Calculated properties

formula  space group  system  method  remark  surface energy [J/m^2]  experiment
IrGe  Pnma  (010) surface, 7.1 Å film  WC  doubtful: it includes the strain energy of another functional's geometry  1.91  -
zinc-blende ZnTe  -  (110)-oriented surface, 6.4 Å thick  CHGNet 0.3.0 (machine-learned potential)  -  0.09  surface energy = 0.56 J/m² ((110) face, fracture energy, fracture experiments)